Zn5S3Te2 (I-4m2)
functional: PBEsol
bulk modulus: 65 GPa

NbOsSb (F-43m)
functional: HSE06
volume: 19.5 Å³/atom

GaB4P5 (R3m)
functional: TM
volume: 12.9 Å³/atom

Cu2ZnCl4 (I-42m)
functional: r2SCAN
lowest optical phonon at the zone centre (negative if imaginary): 54.84 cm⁻¹
mean electronic relative permittivity: 3.644
long-wavelength refractive index (mean over directions): 1.909

AuRhIn2 (P4/mmm)
functional: optB86b-vdW
remark: doubtful: it includes the strain energy of another functional's geometry
energy of formation: -0.19 eV/atom

RbTlHgS2 (P2/c)
functional: PBEsol
volume: 32.7 Å³/atom

KAuI2 (P63/mmc)
functional: r2SCAN0
theoretical smallest direct gap: 5.065 eV

Sc3VRu4 (P4/mmm)
functional: optB86b-vdW
volume: 15.4 Å³/atom